Simulation summary

Compound & Case & Method & Remark & Result \\
\hline
InGaZnO4 (amorphous, bare surface) & Si atom (in Cl2HSi; bonded to H and 2 Cl, and to O of the surface) of reacted SiHCl3 (split into Cl2HSi (on O and Zn) and Cl (on Ga)), adsorbed at an areal density of 0.86/nm² & PBEsol ΔSCF on r2SCAN+rVV10 geometries & its lab check passed, but had no case like this; one small patch, and a learned potential made the glass; other products may be lower & Si 2p3/2 binding energy (referenced to the vacuum level of the adsorbate-free surface, calibrated to one measured line) 108.41 eV \\
Si(100)-(2×1) with the dangling bond of every dimer atom saturated by one Cl & surface Si atom (bonded to 2 Si, and to N of the adsorbate; 3.4 Å below the adsorbate-free surface's top heavy atom) beside reacted NF3 (split into N (on Si) and 3 × F (on Si)), adsorbed at an areal density of 0.85/nm² & PBEsol ΔSCF on r2SCAN+rVV10 geometries & other products may be lower & Si 2p3/2 binding energy (referenced to the vacuum level of the adsorbate-free surface, calibrated to one measured line) 105.45 eV; EB(Si 2p3/2) − EB(substrate Si 2p3/2) 0.44 eV \\
(0001) face of beta-Si3N4 bearing 6.0 NH2 and 6.0 NH species per square nanometre & Si atom (in C4H13N2Si; bonded to H and 2 N, and to N of the surface) of the adsorbed product of the step N-H* + SiH(NMe2)3 → N-SiH(NMe2)2* + HNMe2, adsorbed at an areal density of 0.67/nm² & r2SCAN ΔSCF on r2SCAN+rVV10 geometries & its lab check passed, but had no case like this; the product may have lower forms & Si 2p3/2 binding energy (referenced to the vacuum level of the adsorbate-free surface, calibrated to one measured line) 105.12 eV; EB(Si 2p3/2) − EB(substrate Si 2p3/2) 0.45 eV; Si 2p3/2 BE shift from the substrate line (initial-state part only) 0.05 eV; core-hole screening contribution to the Si 2p3/2 BE shift relative to the substrate signal 0.40 eV \\
bare CoSi2(111), ending in a Si-Co-Si trilayer & surface Si atom (bonded to 3 Co and 2 Si, and to Sn of the adsorbate; 0.1 Å below the adsorbate-free surface's top heavy atom) beside reacted Sn(NMe2)4 (split into C6H18N3Sn (on Co and Si) and C2H6N (on Si)), coverage 0.91 per nm² & RPBE ΔSCF on r2SCAN+rVV10 geometries & its lab check passed, but had no case like this; other products may be lower & silicon 2p3/2 electron binding energy below the Fermi level after calibration against a single experimental peak 98.98 eV; EB(Si 2p3/2) − EB(substrate Si 2p3/2) -0.52 eV \\
gaseous (bis(trimethylsilyl)amido)diethylindium (InEt2(hmds)) & Si atom (bonded to N and 3 C; one of 2 alike), isolated molecule & HSE06 ΔSCF on r2SCAN+rVV10 geometries & its lab check passed, but lacked some of these elements & Si 2p3/2 binding energy (referenced to the vacuum level, calibrated to one measured line) 105.48 eV; Si 2p3/2 CLS relative to Si coordinated to 4 H in an isolated SiH4 molecule -1.62 eV \\
Ru(0001) with 1 ML of H in fcc sites & Si atom (in C6H19N2Si, which has no bond to the surface; bonded to 2 N and 2 C) of reacted SiMe2(NMe2)2 (turned into C6H19N2Si (with H from the slab, with no bond to the surface)), adsorbed at an areal density of 0.99/nm² & PBEsol ΔSCF on r2SCAN+rVV10 geometries & its lab check passed, but had no case like this; other products may be lower; the hole is probably overscreened in this small cell; a charge-transfer final state, so the main line may lie higher & silicon 2p3/2 electron binding energy below the Fermi level after calibration against a single experimental peak 102.82 eV \\
α-cristobalite SiO2(101) with 4.9 single silanols per nm² & Si atom (in C4H12N2Si; bonded to 2 N, and to O of the surface) of the adsorbed product of the step O-SiH(NMe2)2* + H → O-Si(NMe2)2* + H2 (earlier: SiH(NMe2)3 binds at O-H and loses NMe2 as HNMe2), coverage 0.61 per nm² & HSE06 ΔSCF on r2SCAN+rVV10 geometries & its lab check passed, but had no case like this; the product may have lower forms & Si 2p3/2 binding energy (referenced to the vacuum level of the adsorbate-free surface, calibrated to one measured line) 107.04 eV; EB(Si 2p3/2) − EB(substrate Si 2p3/2) -1.65 eV \\
clean (010)-oriented NiSi surface (Pnma convention, b shorter than a and c) & surface Si atom (bonded to 4 Ni and Si, and to C of the adsorbate; 0.1 Å above the adsorbate-free surface's top heavy atom) beside intact adsorbed EtCOOH, adsorbed at an areal density of 0.89/nm² & RPBE ΔSCF on r2SCAN+rVV10 geometries & its lab check passed, but had no case like this; the thin slab distorts; the surface is metastable, as it has a lower form; at best metastable, as a reacted form is lower; a bond of the surface opens & silicon 2p3/2 electron binding energy below the Fermi level after calibration against a single experimental peak 99.26 eV; EB(Si 2p3/2) − EB(substrate Si 2p3/2) -0.41 eV \\
bare anatase TiO2(101) & Si atom (in C3H9Si; bonded to 3 C, and to O of the surface) of the adsorbed product of the step SiMe3(NMe2) → SiMe3* + NMe2*, coverage 0.86 per nm² & HSE06 ΔSCF on r2SCAN+rVV10 geometries & its lab check passed, but had no case like this; the product may have lower forms & Si 2p3/2 binding energy (referenced to the vacuum level of the adsorbate-free surface, calibrated to one measured line) 106.37 eV \\
clean (110) surface of molybdenum & Si atom (in C3H9Si; bonded to 3 C, and to 3 Mo of the surface) of the adsorbed product of the step SiMe3(NMe2) → SiMe3* + NMe2*, adsorbed at an areal density of 0.89/nm² & RPBE ΔSCF on r2SCAN+rVV10 geometries & its lab check passed, but had no case like this; the product may have lower forms & silicon 2p3/2 electron binding energy below the Fermi level after calibration against a single experimental peak 99.88 eV \\
clean monoclinic HfO2(-111) slab & Si atom (in SiH3; bonded to 3 H, and to O of the surface) of reacted SiH4 (split into SiH3 (on O) and H (on Hf)), adsorbed at an areal density of 0.76/nm² & r2SCAN ΔSCF on r2SCAN+rVV10 geometries & its lab check passed, but had no case like this; other products may be lower & Si 2p3/2 binding energy (referenced to the vacuum level of the adsorbate-free surface, calibrated to one measured line) 105.84 eV \\